1. ZnEt2 adsorbed on bare rutile GeO2(110), intact molecule, surface coverage 0.93 nm^-2: r2SCAN+rVV10 (remark: at best metastable, as a reacted form is lower in r2SCAN+rVV10) deformation energy of the surface 0.23 eV, deformation energy of the adsorbate 0.26 eV, adsorbate-surface interaction energy E_int at the adsorbed geometry -1.68 eV, non-local van der Waals contribution to the adsorption energy -0.51 eV
2. EtSH adsorbed on hydroxylated monoclinic ZrO2(-111), with 2.3 terminal OH, 2.3 bridging OH and 2.3 H2O per nm², intact molecule, surface coverage 0.75 nm^-2: r2SCAN+rVV10 deformation energy of the surface 0.14 eV, deformation energy of the adsorbate 0.03 eV, adsorbate-surface interaction energy E_int at the adsorbed geometry -1.14 eV, non-local van der Waals contribution to the adsorption energy -0.35 eV
3. InMe3 adsorbed on bare zinc-blende ZnS(110), coverage 0.82 per nm², intact: r2SCAN+rVV10 deformation energy of the surface 0.22 eV, deformation energy of the adsorbate 0.21 eV, adsorbate-surface interaction energy E_int at the adsorbed geometry -1.57 eV, non-local van der Waals contribution to the adsorption energy -0.39 eV
4. CoCp2 adsorbed on bare NiSi(010), in the setting Pnma, whose b is the shortest axis, intact molecule, surface coverage 0.89 nm^-2: r2SCAN+rVV10 (remark: partly dissociated, with a bond stretched by over 18%; the thin slab distorts; the surface is metastable, as it has a lower form; a bond of the surface opens) deformation energy of the surface 0.36 eV, deformation energy of the adsorbate 3.40 eV, adsorbate-surface interaction energy E_int at the adsorbed geometry -6.00 eV, non-local van der Waals contribution to the adsorption energy -0.83 eV
5. TaCl5 on Cl-terminated Si(111), all top-layer Si dangling bonds capped by Cl, intact molecule, surface coverage 0.87 nm^-2: r2SCAN+rVV10 deformation energy of the surface 0.00 eV, deformation energy of the adsorbate 0.00 eV, adsorbate-surface interaction energy E_int at the adsorbed geometry -0.36 eV, non-local van der Waals contribution to the adsorption energy -0.27 eV, zero-point vibrational energy difference upon adsorption 0.01 eV, largest harmonic wavenumber of the adsorbed species 409 cm⁻¹
6. CoCp(CO)2 adsorbed on hydroxylated bixbyite In2O3(111), with 3.4 bridging OH per nm², coverage 0.56 per nm², intact: r2SCAN+rVV10 (remark: a bond of the surface opens) deformation energy of the surface 1.86 eV, deformation energy of the adsorbate 1.60 eV, adsorbate-surface interaction energy E_int at the adsorbed geometry -4.55 eV, non-local van der Waals contribution to the adsorption energy -0.67 eV
7. acetylacetone (enol) adsorbed on AlN(0001), with three F for every four top Al atoms, intact molecule, surface coverage 1.00 nm^-2: r2SCAN+rVV10 (remark: the slab has an unscreened polarization field; a bond of the surface opens) deformation energy of the surface 1.59 eV, deformation energy of the adsorbate 1.10 eV, adsorbate-surface interaction energy E_int at the adsorbed geometry -6.74 eV, non-local van der Waals contribution to the adsorption energy -0.44 eV
8. C2H6 adsorbed on hydroxylated rutile SnO2(110), with 4.7 terminal OH and 4.7 bridging OH per nm², coverage 0.78 per nm², intact: r2SCAN+rVV10 deformation energy of the surface 0.00 eV, deformation energy of the adsorbate 0.00 eV, adsorbate-surface interaction energy E_int at the adsorbed geometry -0.26 eV, non-local van der Waals contribution to the adsorption energy -0.17 eV
9. HCOOH on aminated m-HfO2(001) (3.8 bridging NH2 and 3.8 bridging OH per nm²), intact molecule, surface coverage 0.95 nm^-2: r2SCAN+rVV10 (remark: the surface is metastable, as it has a lower form; at best metastable, as a reacted form is lower in r2SCAN+rVV10) deformation energy of the surface 0.28 eV, deformation energy of the adsorbate 0.15 eV, adsorbate-surface interaction energy E_int at the adsorbed geometry -1.44 eV, non-local van der Waals contribution to the adsorption energy -0.25 eV, zero-point vibrational energy difference upon adsorption 0.05 eV, largest harmonic wavenumber of the adsorbed species 3068 cm⁻¹